{"compound": "amorphous Sm0.6Hf0.4O1.7 deposited on 4H-SiC", "method": "dielectric-dependent PBE0", "remark": "a learned potential made the glass; 4f levels left out", "computed electronic band gap of the insulating layer [eV]": 5.865}
{"compound": "amorphous Ta0.7Ca0.3O2.05 deposited on ML WS2", "method": "dielectric-dependent PBE0", "remark": "a learned potential made the glass; this method failed its lab check", "computed electronic band gap of the insulating layer [eV]": 6.024}
{"compound": "amorphous Hf0.8Al0.2O1.38N0.35 on monolayer WSe2", "method": "dielectric-dependent PBE0", "remark": "a learned potential made the glass; this method failed its lab check", "computed electronic band gap of the insulating layer [eV]": 4.872}
{"compound": "amorphous Sn0.6Al0.4O1.8 on GaN", "method": "dielectric-dependent PBE0", "remark": "a learned potential made the glass", "computed electronic band gap of the insulating layer [eV]": 3.961}
{"compound": "amorphous Hf0.7Ta0.3O1.84N0.2 on GaN", "method": "dielectric-dependent PBE0", "remark": "a learned potential made the glass", "computed electronic band gap of the insulating layer [eV]": 5.214}
{"compound": "amorphous Ca0.9Ta0.1O1.15 deposited on GaN", "method": "dielectric-dependent PBE0", "remark": "a learned potential made the glass", "computed electronic band gap of the insulating layer [eV]": 5.204}
{"compound": "amorphous Ga0.6Ca0.4O1.11N0.12 deposited on GaN", "method": "dielectric-dependent PBE0", "remark": "a learned potential made the glass", "computed electronic band gap of the insulating layer [eV]": 4.508}
{"compound": "amorphous Hf0.9Y0.1O1.95 deposited on ML WS2", "method": "dielectric-dependent PBE0", "remark": "a learned potential made the glass; this method failed its lab check", "computed electronic band gap of the insulating layer [eV]": 6.169}
{"compound": "amorphous Sc0.5Si0.5O1.27N0.32 on GaN", "method": "dielectric-dependent PBE0", "remark": "a learned potential made the glass", "computed electronic band gap of the insulating layer [eV]": 5.877}
{"compound": "amorphous La0.9Zr0.1O0.94N0.4 deposited on GaN", "method": "dielectric-dependent PBE0", "remark": "a learned potential made the glass", "computed electronic band gap of the insulating layer [eV]": 3.145}
{"compound": "amorphous Ta0.6Ga0.4O2.1 deposited on GaN", "method": "dielectric-dependent PBE0", "remark": "a learned potential made the glass", "computed electronic band gap of the insulating layer [eV]": 6.058}
{"compound": "amorphous Sc2O3 on InP", "method": "dielectric-dependent PBE0", "remark": "a learned potential made the glass; this method failed its lab check", "computed electronic band gap of the insulating layer [eV]": 5.777}
{"compound": "amorphous Al0.7Sc0.3O1.29N0.14 deposited on Ga2AsP", "method": "dielectric-dependent PBE0", "remark": "a learned potential made the glass; this method failed its lab check", "computed electronic band gap of the insulating layer [eV]": 5.969}
{"compound": "amorphous Ca0.8La0.2O1.1 deposited on Si", "method": "dielectric-dependent PBE0", "remark": "a learned potential made the glass; this method failed its lab check", "computed electronic band gap of the insulating layer [eV]": 4.676}
{"compound": "amorphous SiO1.71N0.19 deposited on ML WS2", "method": "dielectric-dependent PBE0", "remark": "a learned potential made the glass; this method failed its lab check", "computed electronic band gap of the insulating layer [eV]": 8.546}
{"compound": "amorphous Ca0.6La0.4O1.2 on 4H-SiC", "method": "dielectric-dependent PBE0", "remark": "a learned potential made the glass", "computed electronic band gap of the insulating layer [eV]": 4.684}